BiSb3Te6 (R-3m, rhombohedral) by DFT-r2SCAN (remark: the doped crystal may be unstable) → λ (r2SCAN, electron doping of 0.05 e/atom) 0.86, logarithmic average phonon frequency ω_log at a doping of 0.05 electrons per atom in r2SCAN 9.3 meV, r2SCAN superconducting transition temperature from anisotropic theory with 0.05 added electrons per atom 6.0 K, T_c at 0.05 e/atom electron doping (r2SCAN) 5.7 K